First-principles data

Formula; Space group; System; Functional; Heat of formation [eV per atom]
monoclinic ThSnS₃; No. 11; -; HSE06; -1.44
Sc4BC; P-4m2; 2 + 2 superlattice; PET-MAD-S 1.6 (machine-learned potential); -0.36